Simulation summary

Compound  Space group  Case  Functional  Remark  Result
orthorhombic Pb$_{4}$SeS$_{2}$Te  Cmmm  -  PBEsol  -  formation energy -0.5 eV per atom
tetragonal Cs$_{2}$Mg$_{2}$AsSb  P4mm  -  PET-MAD-S 1.6 (machine-learned potential)  -  elastic constant C44 12.48 GPa; Poisson's ratio (Hill average) 0.201; longitudinal speed of sound in a polycrystal 3.093 km/s; transverse speed of sound in a polycrystal 1.892 km/s; elastic Debye temperature 193.1 K
ThOHCl  R-3m  -  HSE06+D3(BJ)  -  volume 16 Å³ per atom
Cd4SnTe5  I4/mmm  -  PET-OMat-S (machine-learned potential)  -  bulk modulus 44 GPa
InGa4AlSb6  P3m1  -  PBEsol  without LO-TO splitting  highest zone-center phonon frequency 317 cm⁻¹
NaH3N3C3O3Cl  R3m  -  PBEsol  -  static dielectric constant 4
Au2Mn  C2/m  -  r2SCAN+rVV10  -  volume 16 Å³ per atom
tetragonal Nb$_{3}$NiMo$_{4}$  P4/mmm  -  AM05  -  calculated band gap 0.0 eV
orthorhombic WS$_{3}$  Pmma  -  r2SCAN  doubtful  density of states within about 0.4 eV of the Fermi level 0.231 states/eV per atom
orthorhombic Ag$_{2}$GeTe$_{3}$  Imm2  lattice parameters set to Ag$_{2}$SiTe$_{3}$ values  HSE06  -  density of states within about 0.2 eV of the Fermi level 0.110 states/eV per atom
orthorhombic Ga$_{2}$AlN$_{3}$  C222$_{1}$  -  PET-OMat-S (machine-learned potential)  -  mean lattice thermal conductivity at 300 K 84.33 W/(m K); mean lattice thermal conductivity at 300 K with a single isotope of each element 89.29 W/(m K)
hexagonal ZnGa$_{3}$  P$\bar{6}$m2  lattice parameters set to ZnAl$_{3}$ values  HISS  without LO-TO splitting  highest zone-center phonon frequency 190 cm⁻¹